Calculations on a nearest-neighbor N_O–C_Al pair in α-Al2O3 (R-3c, No. 167) (charge +1, spin 1/2, about C1 symmetry, nucleus: C with 2 O at 1.31 Å and 1 N at 1.33 Å, part of the defect, 1.33 Å from the atom with the most spin) with PBEsol on HSE06 geometries (remark: this charge is never the stable one) yield a carbon-13 contact hyperfine coupling of -18.5 MHz, a ¹³C anisotropic hyperfine parameter b (A∥ = a + 2b) of 1.57 MHz and a N↑ − N↓ in the atom's Voronoi cell of 0.012 electrons.
With transition-state theory on optB88-vdW//r²SCAN+rVV10, we obtain for the reaction [C4H9S]* + Hf(NEtMe)4 → NEtMe* + [C4H9S]Hf(NEtMe)3* (Hf(NEtMe)4 = tetrakis(ethylmethylamido)hafnium) at a full inhibitor layer of butanethiol (bound by BuSH → C4H9S* + ½ H2; 6.1 per nm²) on bare Cu(111) slab (1.48 nm² surface unit cell, gas-phase pressure of 10 Pa) (remark: not checked against measurements; a higher saddle may lie on the way; a surface atom is drawn up, over an unknown barrier; an inhibitor lifts off the surface, over an unknown barrier; from a constrained structure, not a true saddle; with estimated vibrations) a log10[k(250 °C)/s⁻¹] for the adsorbed precursor state reacting of -5.0.
Calculations on a nearest-neighbor N_i–As_Si pair in Si-I (q = +1, S = 1/2, approximately C1 symmetry) with DD-PBE0 on HSE06 geometries (remark: this charge is never the stable one) yield a total arsenic spin population of 0.01 electrons, a total nitrogen spin population of 0.02 electrons and a total silicon spin population of 0.97 electrons.
With LAK on r²SCAN geometries, we obtain for a Ga atom (bonded to 4 O; 3.27 Å from the defect) at an O vacancy (charge +2; the missing O was bonded to 1 In, 1 Ga and 1 Zn; nearest metals Zn at 1.7 Å, In at 2.3 Å, Ga at 2.3 Å, Ga at 3.3 Å and Zn at 3.5 Å) in low-density a-InGaZnO4 model with ρ = 4.75 g·cm⁻³ (remark: such values missed their lab check; a learned potential made the glass) a ⁷¹Ga C_Q of 21.3 MHz.
With RPBE, we obtain for the Sc vacancy on Al-terminated L12 Al3Sc(210) (non-reconstructed surface, lowest-γ termination) (remark: the same calculation in r2SCAN missed its lab check on pure metals' adatoms; its lowest form is Al vacancy plus Sc vacancy plus Al adatom; a lower form of the defect may exist; this ideal face wouldn't be stable in equilibrium) a barrier height for migration along the [001] direction of 2.35 eV, a Q∥ (E_f + Em) for diffusion parallel to [001], stoichiometric crystal at 300 °C of 2.92 eV and an energy barrier for migration parallel to [001] from the lowest metastable minimum on the path of 1.66 eV.
Calculations on an N atom (in a molecule with no bond to the surface; bonded to 2 C and Sn; accepting an H bond from O) of intact adsorbed Sn(NMe2)4 on amorphous SiO2 with 4.1 OH groups/nm² (adsorbate coverage of 0.69 per nm²) with PBEsol ΔSCF on r²SCAN+rVV10 geometries (remark: not checked against measurements; one small patch, and a learned potential made the glass; the surface is metastable, as it has a lower form; at best metastable, as a reacted form is lower) yield a N 1s BE shift vs. N bonded to 2 C and Sn in Sn(NMe2)4(g) of 1.29 eV.
Calculations on the post-reaction complex of the silylation Rh(CH2CHCH2)(CO)2 + SiH4 → Rh(SiH3)(CO)2 + CH3CHCH2 in the gas phase (S = 0) with ωB97X-D3(BJ) yield a d(H–C) for the bond formed by the reaction of 1.10 angstrom and a Mayer bond order of the H–C bond formed in the reaction of 0.96.
With detailed balance with unit sticking on r²SCAN+rVV10//rev-vdW-DF2, we obtain for CH2NCCH on the mixed aluminum/cobalt-terminated CoAl (110) surface (remark: the same calculation in rev-vdW-DF2 missed its lab check on binding energies; the slab's lower magnetic state isn't used) a desorption rate constant at 200 °C, log10(k/s⁻¹) of -22.1, a desorption rate constant at 300 °C, log10(k/s⁻¹) of -14.9 and a desorption rate constant at 400 °C, log10(k/s⁻¹) of -9.9.
Calculations on Si on Te's site in alpha-As2Te3 (C2/m) (on the 4i site with 3 As neighbours at a mean 2.82 Å, with the pure elements as reservoirs) with rev-vdW-DF2 with HSE06 band edges (remark: a lower state may be missing; not checked against measurements) yield a defect formation energy at mid-gap of 1.25 eV and a preferred defect charge q with the electron chemical potential at mid-gap of -2 e.
With detailed balance with unit sticking on rev-vdW-DF2, we obtain for CpH on the Al/Ir-terminated IrAl(110) surface (remark: this method missed its lab check on binding energies) a desorption rate constant at 200 °C, log10(k/s⁻¹) of -2.9, a desorption rate constant at 300 °C, log10(k/s⁻¹) of 0.8 and a desorption rate constant at 400 °C, log10(k/s⁻¹) of 3.4.
Calculations on CCHCHCCHC adsorbed on Si-terminated C49-TiSi2(021) (axes a < c < b) with r²SCAN+rVV10//rev-vdW-DF2 (remark: the same calculation in rev-vdW-DF2 missed its lab check) yield an E_form using CH4 gas and H2 gas as references of 7.88 eV.
Calculations on CH3NH2* dissociation into CH3* and NH2* on the Ni/Si-terminated NiSi(111) surface with harmonic transition-state theory on optB88-vdW//rev-vdW-DF2 (remark: the same calculation in rev-vdW-DF2 missed its lab check on barriers) yield a log10(kf/s⁻¹) at 200 °C of -1.0, a log10(kf/s⁻¹) at 300 °C of 1.9, a log10(kf/s⁻¹) at 400 °C of 3.9, a log10 of the site-normalized backward rate constant in s⁻¹ at unit coverages, 300 °C of -10.6 and a common logarithm of the reaction probability per molecule striking the surface from the gas at 300 °C of -2.9.